Simulation summary

Cu6Zn3Al in #11
functional: r2SCAN
net moment: 0.00 μB/atom

orthorhombic CaHfO3 in Pnma
functional: PBEsol
shear modulus: 97 GPa
Young's modulus: 243 GPa

RbSn3As3 in Pnma
functional: r²SCAN+rVV10
shear modulus: 17 GPa
Young's modulus: 42 GPa

Pt2ZnAl in #139, spin-paired calculation
functional: r2SCAN
volume: 14.2 Å³/atom

Cu2MgSiTe4 in I-42m, (101) surface
functional: r2SCAN
surface energy: 0.41 J/m2

Ba4BiS2 in #63, (130) slab
functional: LDA
work function: 2.48 eV

Co2InGe in #225
functional: r2SCAN
energy of formation: 0.20 eV/atom

Ba4Ti3O10 in Fmm2
functional: r2SCAN
volume: 14.0 Å³/atom

ordered Ge0.5Si0.5O2 in #82, (100) slab
functional: r2SCAN
surface energy: 1.19 J/m2

Ti8NH2 in #164
functional: r2SCAN
density: 4.47 g/cm³
energy above competing phases: 48 meV/atom
cohesive energy: 4.77 eV/atom
states at Fermi level: 0.90 per eV per atom

ZnBeSe2 in #122
functional: DD-RSH-CAM with spin-orbit coupling
computed excess of the least direct gap over the band gap by DD-RSH-CAM: 0.00 eV

Ga3Mo(NO2)4(NO3)16 in #1, (111) slab
functional: r²SCAN+rVV10
remark: perhaps lowered by a distortion
surface energy: 0.17 J/m2

TbMgSb in #129
functional: r²SCAN+rVV10
mean surface energy of the equilibrium shape: 0.74 J/m²
share of the equilibrium shape on its main form of face: 74 %
flatness of the equilibrium shape: 1.19
elongation of the equilibrium shape: 1
sphericity of the equilibrium shape: 0.87
formation energy of a 5 nm particle: -0.628 eV per atom

RuCd8Ge7P16 in I-4
functional: r²SCANh
energy of formation: -0.17 eV/atom

Hf4GaSi in P4/mcc, (100) surface
functional: RPBE
remark: on (100), next to Hf
barrier to splitting adsorbed N2 in RPBE: 0.96 eV

HfSnTe4 in #36
functional: r²SCAN+rVV10
density: 7.02 g/cm³
energy above competing phases: 22 meV/atom
cohesive energy: 3.91 eV/atom

HfTa2C2 in #71
functional: r2SCAN
surface energy of the lowest termination of the easiest face: 2.24 J/m²
work function of the lowest termination of the easiest face: 3.88 eV

ordered Mg0.5Zn0.5Te in #115, Pb dopant on a Te site
functional: r²SCAN+rVV10, against HSE06's band edges
defect's donor level, below the conduction-band bottom: 1.73 eV
defect's acceptor level, above the valence-band top: 1.51 eV
defect's deepest level, from the nearer band edge: 1.03 eV

cesium hexafluorobismuthate in #148
functional: r2SCAN
bulk modulus: 14 GPa

AgCd2GaTe2S2 in #8
functional: HSE06
computed least direct gap: 0.48 eV
computed band gap with spin-orbit coupling: 0.43 eV

TiRuGe in #46, (231) slab
functional: r2SCAN
surface energy: 1.92 J/m2

CaHf3N4 in P63/mmc
functional: r2SCAN
elongation of the equilibrium shape: 1
flatness of the equilibrium shape: 1.041
share of the equilibrium shape on its main form of face: 60 %
mean surface energy of the equilibrium shape: 1.79 J/m²
formation energy of a 5 nm particle: -1.673 eV per atom
sphericity of the equilibrium shape: 0.93

CsLuCdTe3 in #63
functional: r²SCAN+rVV10
energy of formation: -1.24 eV/atom

TiTaC2 in #166, (10-14) slab
functional: r²SCAN+rVV10
surface energy: 2.02 J/m2

NbSi7O16 in #1
functional: r2SCAN
remark: the magnetic order is undecided
largest atomic moment: 0.39 μB
magnetisation: 0.03 T
lead of parallel spins over the best other order: 0.0 meV per magnetic atom

LiEu4B3N6 in #229
functional: r2SCAN
shear modulus: 42 GPa
Young's modulus: 108 GPa

CaYMg6 in Amm2, (011) surface
functional: r2SCAN
adsorption energy of whole H2 in r2SCAN: -0.19 eV

Cs3Mg2Cl7 in #139
functional: r²SCAN+rVV10
bulk modulus: 29 GPa

ordered In0.125Ga0.875N in #8, neutral missing N atom, nitrogen chemical potential at its upper limit
functional: r2SCAN
defect formation energy: 2.63 eV

Hf2BN in #63
functional: r²SCAN+rVV10
net moment: 0.00 μB/atom

Ag2BeSnSe4 in #82
functional: HSE06
computed least direct gap: 1.43 eV
computed band gap with spin-orbit coupling: 1.37 eV

Pd12Au3Sb in #229
functional: r2SCAN
energy of formation: -0.17 eV/atom